| crystal | system | theory | remark | energy above the polar Pca2_1 film [meV per formula unit] |
|---|---|---|---|---|
| polar orthorhombic Hf0.5Zr0.5O2 (space group 29) with cation-site Ba at 3.12% and compensating O vacancies on 1.56% of the O sublattice | coherent with the (001) plane of the polar phase at -2% biaxial strain, in its own most stable orientation, one SQS supercell (Zr16Hf15BaO63) | DFT (LDA) | not checked against measurements | -23.4 |
| polar orthorhombic ZrO2 (space group 29) with cation-site Be at 3.12% and compensating O vacancies on 1.56% of the O sublattice | coherent with the (111) plane of the polar phase at -2% biaxial strain, in its own most stable orientation, one SQS supercell (Zr31BeO63) | DFT (r2SCAN) | not checked against measurements | 0.0 |
| antipolar o-Hf0.5Zr0.5O2 (Pbca) | coherent with the (101) plane of the polar phase at +2% biaxial strain, in its own most stable orientation, one SQS supercell (Hf16Zr16O64) | r2SCAN+rVV10 | not checked against measurements | -7.9 |
| monoclinic (P21/c) ZrO2 with Al on 12.5% of the cation sites and compensating vacancies on 3.12% of the O sites | clamped to the polar phase's (001) plane at -2% biaxial strain, in its own lowest orientation, one quasi-random Zr28Al4O62 cell | r2SCAN+rVV10 | not checked against measurements; the polar phase is strongly distorted | -27.6 |
| polar orthorhombic Hf0.5Zr0.5O2 (space group 29) with cation-site Y at 12.5% and compensating O vacancies on 3.12% of the O sublattice | coherent with the (111) plane of the polar phase at 0% biaxial strain, in its own most stable orientation, one SQS supercell (Hf14Zr14Y4O62) | DFT (LDA) | not checked against measurements | 0.0 |
| tetragonal (P42/nmc) HfO2 doped with 6.25 at.% Sn (cation basis) | coherent with the (111) plane of the polar phase at -2% biaxial strain, in its own most stable orientation, one SQS supercell (Hf30Sn2O64) | DFT (LDA) | the same calculation in r2SCAN+rVV10 missed its lab check; the tetragonal cell is distorted, and is tetragonal only on average | 28.1 |
| tetragonal (P42/nmc) Hf0.5Zr0.5O2 with Sr on 3.12% of the cation sites and compensating vacancies on 1.56% of the O sites | clamped to the polar phase's (001) plane at 0% biaxial strain, in its own lowest orientation, one quasi-random Zr16Hf15SrO63 cell | r2SCAN+rVV10 | this method missed its lab check; the tetragonal cell is distorted, and is tetragonal only on average | 40.2 |
| polar orthorhombic (Pca21) Hf0.5Zr0.5O2 with N on 3.12% of the anion sites and compensating vacancies on 1.56% of the O sites | coherent with the (111) plane of the polar phase at -2% biaxial strain, in its own most stable orientation, one SQS supercell (Hf16Zr16O61N2) | DFT (LDA) | not checked against measurements | -0.2 |